With r2SCAN, we obtain for C migration by the interstitial mechanism in Nb in Im-3m (at the highest saddle for diffusion in three dimensions, C next to 4 Nb) (remark: rough, from a coarse k-mesh) a trace of the relaxation volume tensor of 10.0 Å^3. With HSE06, we obtain for O_C–H_i in 3C-SiC in No. 216 (minimum-energy configuration at every charge state) (remark: not checked against measurements) a relaxation volume in charge state +1 with the Fermi level at the valence band maximum of 3.6 Å^3, a relaxation volume ΔV_rel of the +1 charge state, Fermi energy at the conduction band edge of 3.1 Å^3, a minimum dE_f/dε over defect orientations for biaxial tensile strain in the (001) plane, q = +1, EF at the VBM of -131 meV/%, a biaxial strain coefficient of the defect formation energy ((001) plane, tensile positive), highest value over all orientations, charge state +1, Fermi energy at the valence-band edge of 58 meV/%, a strain derivative of the defect formation energy for uniaxial stress along [110] (tensile strain positive), charge state +1, EF at the VBM, minimum over defect orientations of -69 meV/% and a max. dE_f/dε over orientations (uniaxial stress ∥ [110], tensile ε > 0, q = +1, EF = E_VBM) of 33 meV/%. With r2SCAN, we obtain for F_i–H_i in InGaZnO4 in No. 10 (ordered cations, ground-state configuration in each charge state) (remark: not checked against measurements) a relaxation volume ΔV_rel of the 0 charge state of 12.4 Å^3, a formation energy sensitivity to equibiaxial tensile strain in the (001) plane for the defect with charge 0, ∂E_form/∂ε of -240 meV/% and a strain coefficient of the formation energy for uniaxial stress along [100], tension positive, charge state q = 0 of -70 meV/%. Calculations on B_Si–Sb_Si in c-Si (minimum-energy configuration at every charge state) with DD-r²SCAN yield a relaxation volume ΔV_rel of the 0 charge state of -5.6 Å^3, a formation energy sensitivity to equibiaxial tensile strain in the (001) plane for the defect with charge 0, ∂E_form/∂ε of 44 meV/%, a strain derivative of the defect formation energy for uniaxial stress along [110] (tensile strain positive), charge state 0, minimum over defect orientations of 16 meV/% and a rate of change of the formation energy with uniaxial-stress tensile strain along [110], q = 0, highest value over orientations of 26 meV/%. Calculations on N_P–V_In in cubic InP in No. 216 (minimum-energy configuration at every charge state) with HSE06 yield a relaxation volume in charge state -2 with the Fermi level at the valence band maximum of -27.6 Å^3, a relaxation volume ΔV_rel of the -2 charge state, Fermi energy at the conduction band edge of -56.0 Å^3, a minimum dE_f/dε over defect orientations for biaxial tensile strain in the (001) plane, q = -2, EF at the VBM of 98 meV/%, a biaxial strain coefficient of the defect formation energy ((001) plane, tensile positive), highest value over all orientations, charge state -2, Fermi energy at the valence-band edge of 118 meV/%, a strain derivative of the defect formation energy for uniaxial stress along [110] (tensile strain positive), charge state -2, EF at the VBM, minimum over defect orientations of 26 meV/% and a max. dE_f/dε over orientations (uniaxial stress ∥ [110], tensile ε > 0, q = -2, EF = E_VBM) of 90 meV/%. With r2SCAN, we obtain for a C_O center in alpha-Al2O3 (minimum-energy configuration at every charge state) (remark: not checked against measurements) a relaxation volume in charge state -2 with the Fermi level at the valence band maximum of 12.1 Å^3, a relaxation volume ΔV_rel of the -2 charge state, Fermi energy at the conduction band edge of -3.8 Å^3, a linear strain dependence of the formation energy under in-plane biaxial tension on (001), defect charge -2, Fermi level pinned at the valence band edge of -451 meV/%, a strain derivative of the defect formation energy for uniaxial stress along [100] (tensile strain positive), charge state -2, EF at the VBM, minimum over defect orientations of -193 meV/% and a max. dE_f/dε over orientations (uniaxial stress ∥ [100], tensile ε > 0, q = -2, EF = E_VBM) of -126 meV/%. Calculations on Cl trapped at a vacancy of Ti in TiSi2 in Fddd (Cl next to 4 Ti and 6 Si, one Si atom moved from its own site to a site of Ti) with r2SCAN (remark: rough, from a coarse k-mesh) yield a trace of the relaxation volume tensor of 7.4 Å^3. Calculations on a Ru_i center in monoclinic HfO2 (minimum-energy configuration at every charge state) with HSE06 (remark: the spin is unsure; not checked against measurements) yield a relaxation volume in charge state +2 with the Fermi level at the valence band maximum of 9.6 Å^3 and a relaxation volume ΔV_rel of the +2 charge state, Fermi energy at the conduction band edge of 9.7 Å^3. With PBEsol, we obtain for Mg_Ir–V_Ir in face-centered cubic Ir (ground-state configuration along the migration path) (remark: this method missed its lab check) a trace of the relaxation volume tensor of -3.8 Å^3. With r2SCAN, we obtain for off-center F on Al's site in CuAl in C2/m (the 2d Al site, cell with β = 125°) a ΔV_rel, 240-site supercell of 1.6 Å^3, a shortest defect–Al distance of 1.87 angstrom, an off-centre displacement of the F defect atom from its site of 1.38 angstrom and a QTAIM charge of the F defect atom of -1.00 e. With r2SCAN, we obtain for oxygen diffusing interstitially in IrSi in No. 62 (at the energy maximum along the 3D migration pathway, 1 Si and 1 Ir around O, host Si pushed off regular sites) (remark: rough, from a coarse k-mesh) a trace of the relaxation volume tensor of 13.0 Å^3. Calculations on a Cl_Si center in TaSi2 in No. 180 with r2SCAN yield a ΔV_rel, 243-site supercell of 3.8 Å^3, a shortest defect–Ta distance of 2.58 angstrom, an off-centre displacement of the Cl defect atom from its site of 0.11 angstrom and a QTAIM charge of the Cl defect atom of -0.79 e. With r2SCAN, we obtain for aluminum-site chlorine in cubic AlPt in P2_13, No. 198 a ΔV_rel, 216-site supercell of 7.8 Å^3, a shortest defect–Pt distance of 2.56 angstrom, an off-centre displacement of the Cl defect atom from its site of 0.24 angstrom and a QTAIM charge of the Cl defect atom of -0.42 e. Calculations on Li on Ga's site next to O on N's site in wurtzite GaN in P63mc (in its lowest form at each charge) with HSE06 (remark: not checked against measurements) yield a relaxation volume in charge state +1 with the Fermi level at the valence band maximum of 3.4 Å^3, a relaxation volume ΔV_rel of the +1 charge state, Fermi energy at the conduction band edge of 9.5 Å^3, a linear strain dependence of the formation energy under in-plane biaxial tension on (001), defect charge +1, Fermi level pinned at the valence band edge of -112 meV/%, a strain derivative of the defect formation energy for uniaxial stress along [100] (tensile strain positive), charge state +1, EF at the VBM, minimum over defect orientations of -58 meV/% and a max. dE_f/dε over orientations (uniaxial stress ∥ [100], tensile ε > 0, q = +1, EF = E_VBM) of -11 meV/%. With HSE06, we obtain for a Mg_C center in C in No. 227 (minimum-energy configuration at every charge state) a relaxation volume in charge state -1 with the Fermi level at the valence band maximum of 10.8 Å^3, a relaxation volume ΔV_rel of the -1 charge state, Fermi energy at the conduction band edge of 10.0 Å^3, a linear strain dependence of the formation energy under in-plane biaxial tension on (001), defect charge -1, Fermi level pinned at the valence band edge of -559 meV/%, a strain derivative of the defect formation energy for uniaxial stress along [110] (tensile strain positive), charge state -1, EF at the VBM, minimum over defect orientations of -305 meV/% and a max. dE_f/dε over orientations (uniaxial stress ∥ [110], tensile ε > 0, q = -1, EF = E_VBM) of -249 meV/%. With HSE06, we obtain for V_B–V_N in BN in No. 216 (minimum-energy configuration at every charge state) (remark: not checked against measurements) a relaxation volume in charge state -1 with the Fermi level at the valence band maximum of -1.1 Å^3, a relaxation volume ΔV_rel of the -1 charge state, Fermi energy at the conduction band edge of -1.6 Å^3, a minimum dE_f/dε over defect orientations for biaxial tensile strain in the (001) plane, q = -1, EF at the VBM of 4 meV/%, a biaxial strain coefficient of the defect formation energy ((001) plane, tensile positive), highest value over all orientations, charge state -1, Fermi energy at the valence-band edge of 63 meV/%, a strain derivative of the defect formation energy for uniaxial stress along [110] (tensile strain positive), charge state -1, EF at the VBM, minimum over defect orientations of -7 meV/% and a max. dE_f/dε over orientations (uniaxial stress ∥ [110], tensile ε > 0, q = -1, EF = E_VBM) of 70 meV/%. Calculations on a S_Sc center in L12 Al3Sc with RPBE (remark: not checked against measurements) yield a trace of the relaxation volume tensor of 7.0 Å^3, a minimum dE_f/dε over defect orientations for biaxial tensile strain in the (001) plane of -116 meV/%, a largest (most positive or least negative) strain derivative of the formation energy among defect orientations, (001) biaxial tension of -28 meV/%, a strain derivative of the defect formation energy for uniaxial stress along [100] (tensile strain positive), minimum over defect orientations of -48 meV/% and a rate of change of the formation energy with uniaxial-stress tensile strain along [100], highest value over orientations of 25 meV/%. Calculations on As_Ge–V_O in rutile GeO2 in No. 136 (minimum-energy configuration at every charge state) with DD-r²SCAN (remark: not checked against measurements) yield a relaxation volume in charge state -1 with the Fermi level at the valence band maximum of 6.3 Å^3, a relaxation volume ΔV_rel of the -1 charge state, Fermi energy at the conduction band edge of -2.1 Å^3, a linear strain dependence of the formation energy under in-plane biaxial tension on (001), defect charge -1, Fermi level pinned at the valence band edge of -159 meV/% and a slope of defect formation energy vs. tensile strain, uniaxial stress along [100], charge -1, Fermi level at the valence band edge of -42 meV/%. Calculations on a Cl_i center in CuAl2 in No. 140 with r2SCAN yield a ΔV_rel, 192-site supercell of 29.3 Å^3 and a shortest defect–Al distance of 2.36 angstrom. Calculations on Se_Ge–V_Ge in diamond-cubic Ge in No. 227 (ground-state configuration along the migration path) with r2SCAN (remark: this method missed its lab check) yield a relaxation volume in charge state -2 with the Fermi level at the valence band maximum of -11.0 Å^3 and a relaxation volume ΔV_rel of the -2 charge state, Fermi energy at the conduction band edge of -25.9 Å^3. Calculations on a Pt_i center in beta-Si3N4 (ground-state configuration along the migration path) with PBEsol (remark: not checked against measurements) yield a relaxation volume ΔV_rel of the 0 charge state of 3.1 Å^3. Calculations on Al on La's site next to a vacancy of O in hexagonal La2O3 in P-3m1 (in its lowest form at each charge) with DD-r²SCAN (remark: not checked against measurements) yield a relaxation volume in charge state +2 with the Fermi level at the valence band maximum of -2.8 Å^3, a relaxation volume ΔV_rel of the +2 charge state, Fermi energy at the conduction band edge of -1.9 Å^3, a linear strain dependence of the formation energy under in-plane biaxial tension on (001), defect charge +2, Fermi level pinned at the valence band edge of 245 meV/%, a strain derivative of the defect formation energy for uniaxial stress along [100] (tensile strain positive), charge state +2, EF at the VBM, minimum over defect orientations of -7 meV/% and a max. dE_f/dε over orientations (uniaxial stress ∥ [100], tensile ε > 0, q = +2, EF = E_VBM) of 77 meV/%. Calculations on a B_i center in fcc Cu (ground-state configuration along the migration path) with RPBE (remark: the same calculation in PBEsol missed its lab check) yield a trace of the relaxation volume tensor of 10.3 Å^3. Calculations on fluorine diffusing interstitially in Ni in No. 225 (FM state, at the energy maximum along the 3D migration path, F 6-fold coordinated to Ni) with RPBE (remark: rough, from a coarse k-mesh) yield a trace of the relaxation volume tensor of 16.0 Å^3. Calculations on vacancy-trapped fluorine in Ru in No. 194 (nearest neighbors of F: 3 Ru) with r2SCAN (remark: rough, from a coarse k-mesh) yield a trace of the relaxation volume tensor of 0.2 Å^3. Calculations on off-center substitutional C at the Mo site in Mo3Al in No. 223 with r2SCAN yield a ΔV_rel, 216-site supercell of -3.7 Å^3, a shortest defect–Mo distance of 2.06 angstrom, an off-centre displacement of the C defect atom from its site of 1.11 angstrom and a QTAIM charge of the C defect atom of -1.65 e. Calculations on C on O's site next to F on O's site in bixbyite In2O3 in Ia-3 (in its lowest form at each charge) with HSE06 (remark: the pair may not be bound; not checked against measurements) yield a relaxation volume in charge state +3 with the Fermi level at the valence band maximum of 16.3 Å^3, a relaxation volume ΔV_rel of the +3 charge state, Fermi energy at the conduction band edge of 34.1 Å^3, a minimum dE_f/dε over defect orientations for biaxial tensile strain in the (001) plane, q = +3, EF at the VBM of -269 meV/%, a biaxial strain coefficient of the defect formation energy ((001) plane, tensile positive), highest value over all orientations, charge state +3, Fermi energy at the valence-band edge of -79 meV/%, a strain derivative of the defect formation energy for uniaxial stress along [110] (tensile strain positive), charge state +3, EF at the VBM, minimum over defect orientations of -92 meV/% and a max. dE_f/dε over orientations (uniaxial stress ∥ [110], tensile ε > 0, q = +3, EF = E_VBM) of 26 meV/%. Calculations on a La_Zr center in monoclinic ZrO2 (minimum-energy configuration at every charge state) with HSE06 (remark: not checked against measurements) yield a relaxation volume in charge state -1 with the Fermi level at the valence band maximum of 13.8 Å^3, a relaxation volume ΔV_rel of the -1 charge state, Fermi energy at the conduction band edge of 14.3 Å^3, a linear strain dependence of the formation energy under in-plane biaxial tension on (001), defect charge -1, Fermi level pinned at the valence band edge of -272 meV/% and a slope of defect formation energy vs. tensile strain, uniaxial stress along [100], charge -1, Fermi level at the valence band edge of -108 meV/%. Calculations on a N_i center in Al8Mo3 in No. 12 (β = 101°) with r2SCAN yield a ΔV_rel, 220-site supercell of 3.7 Å^3 and a shortest defect–Al distance of 1.94 angstrom. With RPBE, we obtain for a Cr_Ta center in bcc Ta (remark: the same calculation in PBEsol missed its lab check) a trace of the relaxation volume tensor of -6.3 Å^3, a dE_f/dε for biaxial strain in the (110) plane, tension positive of 73 meV/% and a strain coefficient of the formation energy for uniaxial stress along [100], tension positive of 18 meV/%. With DD-r²SCAN, we obtain for interstitial H in Si2N2O in Cmc21 (in its lowest form at each charge) (remark: not checked against measurements) a relaxation volume in charge state +1 with the Fermi level at the valence band maximum of -3.6 Å^3, a relaxation volume ΔV_rel of the +1 charge state, Fermi energy at the conduction band edge of 6.5 Å^3, a linear strain dependence of the formation energy under in-plane biaxial tension on (001), defect charge +1, Fermi level pinned at the valence band edge of 67 meV/% and a slope of defect formation energy vs. tensile strain, uniaxial stress along [100], charge +1, Fermi level at the valence band edge of 34 meV/%. Calculations on Li_Al–Ti_Al in wurtzite AlN in No. 186 (minimum-energy configuration at every charge state) with r2SCAN (remark: not checked against measurements) yield a relaxation volume ΔV_rel of the 0 charge state of 5.8 Å^3, a formation energy sensitivity to equibiaxial tensile strain in the (001) plane for the defect with charge 0, ∂E_form/∂ε of -207 meV/%, a strain derivative of the defect formation energy for uniaxial stress along [100] (tensile strain positive), charge state 0, minimum over defect orientations of -75 meV/% and a rate of change of the formation energy with uniaxial-stress tensile strain along [100], q = 0, highest value over orientations of -73 meV/%.